Computed values

gaseous CCl⁻, triplet, anion of: chloromethylidyne radical by ωB97M-V//ωB97X-D3(BJ) (remark: the singlet is spin-contaminated, so the true gap is probably about twice this) → electronic energy of the singlet relative to the triplet 0.50 eV
gaseous MoO(acac)⁺, triplet, cation of: (acetylacetonato)oxomolybdenum by PBE0-D3(BJ)//ωB97X-D3(BJ) (remark: the singlet is spin-contaminated, so the true gap may differ much) → electronic energy of the singlet relative to the triplet 0.30 eV
gaseous WClBr4⁻, triplet, anion of: tetrabromochlorotungsten by B2GP-PLYP-D3(BJ)//ωB97X-D3(BJ) (remark: the singlet is spin-contaminated, so the true gap is probably about twice this) → electronic energy of the singlet relative to the triplet 0.33 eV
gaseous TaF(NH2)⁻, triplet, anion of: amidofluorotantalum by PBE0-D3(BJ)//ωB97X-D3(BJ) (remark: the singlet is spin-contaminated, so the true gap is probably about twice this; a ground state's spin is unsure) → electronic energy of the singlet relative to the triplet 0.23 eV
gaseous RuF5⁺, triplet, cation of: ruthenium pentafluoride by PBE0-D3(BJ)//ωB97X-D3(BJ) (remark: the singlet is spin-contaminated, so the true gap is probably about twice this) → electronic energy of the singlet relative to the triplet 0.30 eV
gaseous Zr(OH)⁺, triplet, cation of: hydroxozirconium by ωB97M-V//ωB97X-D3(BJ) (remark: the singlet is spin-contaminated, so the true gap is probably about twice this) → electronic energy of the singlet relative to the triplet 0.18 eV
gaseous ReI5, name: rhenium pentaiodide by PBE0-D3(BJ)//ωB97X-D3(BJ) (remark: the singlet is spin-contaminated, so the true gap is probably about twice this) → electronic energy of the singlet relative to the triplet 0.28 eV
gaseous Ir(NH2)2⁺, triplet, cation of: diamidoiridium by PBE0-D3(BJ)//ωB97X-D3(BJ) (remark: the singlet is spin-contaminated, so the true gap is probably about twice this; a ground state's spin is unsure) → electronic energy of the singlet relative to the triplet 0.09 eV